DFT results

When Ga4GeSb2Se (#121) (temperature: 300, carriers: holes, doping: 19) is calculated with r2SCAN, the p-type power factor anisotropy at 300 K (AMSET, best-axis peak over worst-axis value at the same doping) is 1.1, the maximum p-type thermoelectric figure of merit at 300 K (assumed κL) is 0.38, the valence-band deformation potential is 1.9 eV and the electronic dielectric constant supplied to AMSET is 14.4.

When Cu2CaO4 (#88) (temperature: 300, carriers: holes, doping: 19) is calculated with r2SCAN+U, the p-type power factor anisotropy at 300 K (AMSET, best-axis peak over worst-axis value at the same doping) is 1.7, the maximum p-type thermoelectric figure of merit at 300 K (assumed κL) is 0.22, the valence-band deformation potential is 0.9 eV, the electronic dielectric constant supplied to AMSET is 7.9 and the DC dielectric constant specified in the AMSET settings is 11.4.